Calculated properties

At the ωB97M-V//PBE0-D3(BJ) level, the gas-phase reaction Zr(OiPr)4 → Zr(OiPr)3 + OiPr (remark: not checked against measurements) shows a bond dissociation enthalpy (BDE) at 298 K of 479.3 kJ mol⁻¹, a ΔG (298 K, 1 bar) of 421 kJ mol⁻¹, a ΔG (500 K, 1 bar) of 377 kJ mol⁻¹ and a ΔG (700 K, 1 bar) of 334 kJ mol⁻¹.
According to transition-state theory on RPBE//r2SCAN+rVV10, the etch step H2O2(g) → H2O (near the surface, with no covalent bond to it) + O (on a further Si and its neighbour Si), with the surface's Si-Si parted (the first reaction of H2O2 near the Si-Si dimer bond of (*Si)2(*SiH)SiH; biaxially strained by +2%) on Si(100)-(2×1), with one H on each dimer atom (1.23 nm² cell) (remark: r2SCAN+rVV10 missed its lab check on barriers; another bond may react more easily) has a base-10 logarithm of the reaction rate in s⁻¹ per unoccupied site, starting from the gaseous reactant at 1 Torr and 25 °C of -14.7, a base-10 logarithm of the reaction rate in s⁻¹ per unoccupied site, starting from the gaseous reactant at 1 Torr and 250 °C of -7.4 and a base-10 logarithm of the reaction rate in s⁻¹ per unoccupied site, starting from the gaseous reactant at 1 Torr and 600 °C of -3.3.
At the r2SCAN-D4//PBE0-D3(BJ) level, the gas-phase reaction B(OMe)3 + H2S → B(OMe)2(SH) + MeOH (remark: not checked against measurements) shows a reaction enthalpy at 298 K of 66.3 kJ mol⁻¹.
According to harmonic transition-state theory on optB88-vdW//rev-vdW-DF2, Si2H6* → 2 SiH3* on F-precovered Mo(110) (7.1 F/nm²) (in-plane cell area 1.12 nm²) (remark: the same calculation in rev-vdW-DF2 missed its lab check on clean surfaces' barriers; the layer rearranges into a higher form than its reference, and a lower one may exist; an adsorbate has partly split; an adsorbed state may be short-lived; it may split as it lands; further bonds break past the saddle) has a lg(k_fwd/s⁻¹) at 200 °C of 10.4, a lg(k_fwd/s⁻¹) at 300 °C of 10.8 and a lg(k_fwd/s⁻¹) at 400 °C of 11.1.
At the PBEsol + defect scattering theory level, substitutional Zn (Zn_Ag) in Ag (space group Fm-3m) shows a specific residual resistivity (dilute limit) of 0.586 μΩ cm per at.%.
According to DFT (r2SCAN), substitutional Sb on the N site (Sb_N) in β-Si3N4 (N site type: 3 × Si at mean 1.74 Å, spin polarization 1 μB at q = +3 and 0 μB at q = +2, metastable minimum used for q = +2) (remark: it has rearranged away from the named sites) has a mass-weighted displacement ΔQ between charge states +3 and +2 of 2.06 amu^½ Å and a maximum atomic displacement between charge states +3 and +2 of 0.16 Å.
According to harmonic transition-state theory on optB88-vdW//rev-vdW-DF2, the reaction TiBr* + H* → Ti* + HBr* on Si-terminated C54-TiSi2(111) (remark: the same calculation in rev-vdW-DF2 missed its lab check on barriers) has a log10(kf/s⁻¹) at 200 °C, per site at unit coverages of -10.4, a log10(kf/s⁻¹) at 300 °C, per site at unit coverages of -6.3, a log10(kf/s⁻¹) at 400 °C, per site at unit coverages of -3.4 and a log10 of the reverse rate constant in s⁻¹ at 300 °C, per site at unit coverages of 12.5.
At the RPBE on r2SCAN geometries level, Pt substituted at the Ta position in non-crystalline Ta36Si14N50 (site-averaged) (remark: not checked against measurements; a learned potential made the glass; the glass settled further at some sites; only 1 site gave a value; sites were chosen for an easy hop of the host's atom) shows a vacancy exchange barrier with a neighboring Ta vacancy of 1.36 eV.
At the transition-state theory on r2SCAN+rVV10 level, tricarbonyl(trimethylenemethane)ruthenium adsorbed on a full inhibitor layer of butylphosphonic acid (bound by BuPO3H2 → PC4H10O3* + ½ H2; 5.4 per nm²), less one molecule per cell, on bare tungsten(110) (1.48 nm² slab cell, gas phase at 10 Pa) (remark: not checked against measurements; the reference layer relaxed to a lower form; with estimated vibrations) shows a base-10 logarithm of the equilibrium fractional coverage of the intact adsorbate at 250 °C, without reactions of -9.9.
At the r2SCAN+rVV10 level, tricarbonyl(trimethylenemethane)ruthenium adsorbed on a full inhibitor layer of (tert-butyl)(dimethylamino)dimethylsilane (bound by SiMe2(tBu)(NMe2) + H* → SiC6H15* + C2H7N; 2.1 per nm²) on amorphous SiO2 surface with an OH density of 4.1 nm⁻² (A = 1.45 nm² per cell) (remark: one patch of a glass that a learned potential made; the slab has a lower form) shows a closest H···O contact, H of the molecule to O of the surface of 2.43 Å, a vertical position of the precursor's Ru atom relative to the topmost non-hydrogen atom of the unperturbed layer, positive above of 0.4 Å and a total Bader charge of the adsorbed molecule of -0.02 e.
According to DFT (LDA), rutile TiO2 ((100) film at +1% biaxial strain, space group Pnnm, the ideal rutile cell's axes) (remark: the same calculation in r2SCAN+rVV10 missed its lab check; functionals disagree on whether it's polar; r2SCAN+rVV10 missed a lab check of how strain shifts anatase's soft mode; undoped rutile TiO2 comes out much too soft) has a frequency of the a-polarised soft phonon of 123 cm-1, a frequency of the b-polarised soft phonon of 103 cm-1, a soft TO mode frequency for E ∥ c of 85 cm-1, a fractional soft-mode contribution to ε_ion along a of 0.98, a proportion of the ionic dielectric response along b arising from the soft phonon of 0.99 and a soft-mode fraction of the ionic dielectric constant along c of 1.
At the harmonic transition-state theory on optB88-vdW//rev-vdW-DF2 level, the formation of MoO(NH3)Cl3* and Cl* from MoO(NH3)Cl4* on the Mo/N-terminated β-Mo2N(001) slab (remark: the same calculation in rev-vdW-DF2 missed its lab check on barriers) shows a lg(k_fwd/s⁻¹) at 200 °C of 5.9, a lg(k_fwd/s⁻¹) at 300 °C of 6.9, a lg(k_fwd/s⁻¹) at 400 °C of 7.7 and a log10 of the reverse rate constant in s⁻¹ at 300 °C, per site at unit coverages of -12.3.
According to DFT (r2SCAN), an In atom (bonded to 5 O; 2.97 Å from the defect) at interstitial H (charge +1; as a hydroxyl; nearest metals Ga at 2.5 Å, Zn at 2.5 Å, In at 3.0 Å, Ga at 3.4 Å and In at 3.4 Å) in amorphous In-Ga-Zn oxide (In:Ga:Zn = 1:4:1) (remark: not checked against measurements; a learned potential made the glass; without the cell's charged background, about 0.2 eV higher per unit of positive charge; with the core hole its sign may differ) has an initial-state contribution to the In 1s binding energy shift from the average over In atoms in the defect-free film of 0.24 eV and an initial-state chemical shift of the In 1s XPS binding energy from the same atom's defect-free value of 0.04 eV.
At the optB88-vdW//rev-vdW-DF2 level, the reaction Co(iPr-amd)* → Co* + iPr-amd* on Si-terminated CoSi2(111) (iPr-amd: N,N'-diisopropylacetamidinate) (remark: the same calculation in rev-vdW-DF2 missed its lab check; the saddle has no imaginary mode on a rigid slab) shows a forward activation barrier from the adsorbed reactant of 1.16 eV.
According to r2SCAN+rVV10//rev-vdW-DF2, gaseous Ga2(C2H7N2)2H4 in the saturated vapor over solid Ga2(C2H7N2)2H4 (C2H7N2 has SMILES CN(C)[NH-]) (molecular crystal, space group Cc, 2 formula units per primitive cell) (remark: the same calculation in rev-vdW-DF2 missed its lab check on differences between like compounds; melting and decomposition are ignored) has a gas-phase mole fraction at the 1 Torr saturation temperature of 1.
At the DD-RSH-CAM level, substitutional Na on the Ga site (Na_Ga) in GaN shows a d_min(Na–N), q = +1 of 2.20 Å, a Na off-site displacement, q = +1 of 0.03 Å, a d_min(Na–N), q = 0 of 2.18 Å, a Na off-site displacement, q = 0 of 0.06 Å, a d_min(Na–N), q = -1 of 2.17 Å and a Na off-site displacement, q = -1 of 0.04 Å.
At the r2SCAN-D4//ωB97X-D3(BJ) level, the gas-phase electron-impact dissociative ionization e + NbF5(PH3) → NbF4(PH3)⁺ + F + 2e (remark: not checked against measurements) shows a thermochemical reaction threshold ΔE(0 K) of 12.63 eV.
According to DFT-PBEsol, the MnP-type PtSi(010) / 4 atomic planes of hcp Ru(0001) / MnP-type PtSi(010) junction (stacking sequence from the bottom, 3:16:3 surface-cell match, coherency strain at most 3.1%, relative azimuthal rotation of close-packed rows between neighbours 8° then 8°) (remark: the same calculation in r2SCAN missed its lab check; an idealized interface; a lower structure may exist) has an ideal work of adhesion between the ruthenium layer and the PtSi above it of 3.72 J/m^2.
At the r2SCAN-D4//PBE0-D3(BJ) level, the gas-phase reaction Sb(NEtMe)3 → Sb(NHMe)(NEtMe)2 + C2H4 (remark: not checked against measurements) shows a reaction enthalpy at 298 K of 83.8 kJ mol⁻¹.
At the transition-state theory with Eckart tunneling on PW6B95-D3(BJ)//ωB97X-D3(BJ) level, NbCl5 + CH3CH(CH3)OH → Nb(CH3CH(CH3)O)Cl4 + HCl (protonolysis, gas phase) (remark: the same calculation in ωB97M-V missed its lab check on rates; overstated, as the saddle lies below the reactants) shows a base-10 logarithm of the limiting high-pressure rate constant k∞ in cm³ molecule⁻¹ s⁻¹ at 100 °C of -14.4, a base-10 logarithm of the limiting high-pressure rate constant k∞ in cm³ molecule⁻¹ s⁻¹ at 200 °C of -14.5, a base-10 logarithm of the limiting high-pressure rate constant k∞ in cm³ molecule⁻¹ s⁻¹ at 300 °C of -14.6 and a base-10 logarithm of the limiting high-pressure rate constant k∞ in cm³ molecule⁻¹ s⁻¹ at 400 °C of -14.7.
According to harmonic transition-state theory on rev-vdW-DF2, the reaction N2H4* + I* → NH2NH* + HI* on N/Ti-terminated TiN(100) (remark: this method missed its lab check on barriers) has a log10 of the reverse rate constant in s⁻¹ at 300 °C, per site at unit coverages of 13.0.
According to ωB97M-V with measured sublimation enthalpies and rev-vdW-DF2's formation energy of the solid, the reaction Co(CH2CHCH2)(CO)3(g) + Al(CH3)3(g) → CoAl(s) + 3 C2H2(g) + 3 CO(g) + 4 H2(g) (remark: this method missed its lab check) has a ΔH_298K for the reaction of 6.39 eV.
According to DFT (r2SCAN), Li on In's site in ZnInGaO4 (space group R3m) has a number of unpaired electrons (q = +1) of 1, a number of unpaired electrons (q = 0) of 0.0, a number of unpaired electrons (q = -1) of 1 and a number of unpaired electrons (q = -2) of 0.0.
At the ωB97M-V/SMD//B3LYP-D4 level, acid hydrolysis of the Sn–O bond in the SnO2 cluster model Sn(OH)3-OSn(OH)3 by aqueous H3O⁺ (hydrolysis in 1 M etchant with 3 extra explicit solvent waters) (remark: this method missed its lab check; the metal has fewer neighbors than in many solids, so may react far more easily than its film; the metal may hold too few waters; ωB97M-V's barriers on metals are below measured ones; forms with a further bridge, which can be much lower, were left out) shows an activation free energy at 25 °C (largest rise from the reactants or any earlier minimum) of 48.7 kJ mol⁻¹ and a log₁₀(k_TST/s⁻¹) per bond (25 °C, [etchant] = 1 M) of 4.3.